First-principles data

interstitial O in an Mo(110)-electroded amorphous Al2O3 stack with an areal O excess of 6.2 nm⁻² (6.2 Å off the electrode's outermost plane at interface 1, located in a-Al2O3, 8.9×10¹³ per cm²) was studied in LAK (remark: one site in one model), where its defect charge q for the Fermi level at that of the electrode equals -2 e, its number of electrons the electrode gains from the defect, from Bader analysis equals -0.90 and its Bader charge of the O atom equals -1.73 e.
Within HSE, an oxygen vacancy in a TaN(001)/a-HfO2/TaN(001) electrode stack (distance to the outermost electrode plane 5.7 Å, interface 2, in am-HfO2, coordination 4 Hf, sheet density 8.0×10¹³ cm⁻²) (remark: one site in one model) is found to have a defect charge q for the Fermi level at that of the electrode of 0.00 e, a number of electrons the electrode gains from the defect, from Bader analysis of 0.00 and a shortest distance across the vacancy, Hf-Hf of 3.20 Å.
Within HSE, oxygen vacancy defect in an amorphous Al2O3 capacitor with top and bottom Ru(0001) electrodes (distance to the outermost electrode plane 5.5 Å, interface 2, in am-Al2O3, coordination 3 Al, sheet density 10.5×10¹³ cm⁻²) (remark: one site in one model; the charge is unsure; run without spin) is found to have a defect charge q for the Fermi level at that of the electrode of 2 e.
Within r²SCAN, N on O's site in a stack of amorphous HfO2 between W(110) electrodes with 6.2 more O per nm² (9.4 Å from the electrode's outer plane at interface 1, in the amorphous HfO2, at a site bonded to 4 Hf, 8.8×10¹³ per cm²) (remark: one site in one model) is found to have a defect charge q for the Fermi level at that of the electrode of -1 e, a number of electrons the electrode gains from the defect, from Bader analysis of -0.37, a Bader charge of the N atom of -1.76 e and a N–Hf bond length, the shortest bond of the N atom of 2.04 Å.
oxygen vacancy in TiN(001)/m-HfO2(010)/TiN(001) stack with 3.7 extra O atoms per nm² (site in the monoclinic-phase HfO2 film with 3 Hf bonds, 10.0 Å from the electrode's outermost plane at interface 1, 9.4×10¹³ cm⁻²) was studied in r²SCAN (remark: one site in one model; another charge is nearly as low), where its defect charge q for the Fermi level at that of the electrode equals 1 e, its number of electrons the electrode gains from the defect, from Bader analysis equals 0.57 and its shortest distance across the vacancy, Hf-Hf equals 3.44 Å.
Within r²SCAN, F on O's site in a stack of orthorhombic Hf0.5Zr0.5O2 between W(001) electrodes (9.0 Å from the electrode's outer plane at interface 2, in the orthorhombic Hf0.5Zr0.5O2, at a site bonded to 1 Hf + 2 Zr, 7.5×10¹³ per cm²) (remark: one site in one model) is found to have a defect charge q for the Fermi level at that of the electrode of 1 e, a number of electrons the electrode gains from the defect, from Bader analysis of 0.23, a Bader charge of the F atom of -0.81 e and a F–Zr bond length, the shortest bond of the F atom of 2.16 Å.
substitutional La on the Zr site in the TiN(001)/m-ZrO2(010)/TiN(001) MIM stack, O-rich by 5.5 per nm² (site in the monoclinic-phase ZrO2 film with 7 O bonds, 10.8 Å from the electrode's outermost plane at interface 1, 9.2×10¹³ cm⁻²) was studied in r²SCAN (remark: one site in one model), where its defect charge q for the Fermi level at that of the electrode equals -1 e, its number of electrons the electrode gains from the defect, from Bader analysis equals -0.32, its Bader charge of the La atom equals 2.14 e and its La–O bond length, the shortest bond of the La atom equals 2.25 Å.
the H_O defect in a Mo(110)/m-HfO2(010)/Mo(110) MIM structure with 5.6 additional O atoms per nm² (site in the monoclinic-phase HfO2 film with 3 Hf bonds, 9.8 Å from the electrode's outermost plane at interface 1, 9.4×10¹³ cm⁻²) was studied in LAK (remark: one site in one model), where its defect charge q for the Fermi level at that of the electrode equals 1 e, its number of electrons the electrode gains from the defect, from Bader analysis equals 0.39 and its Bader charge of the H atom equals -0.66 e.
an O vacancy in a stack of monoclinic HfO2(010) between Pt(111) electrodes (9.7 Å from the electrode's outer plane at interface 2, in the monoclinic HfO2, at a site bonded to 3 Hf, 9.4×10¹³ per cm²) was studied in HSE (remark: one site in one model; includes a false magnetism of the electrode), where its defect charge q for the Fermi level at that of the electrode equals 2 e, its number of electrons the electrode gains from the defect, from Bader analysis equals 0.83 and its shortest distance across the vacancy, Hf-Hf equals 3.64 Å.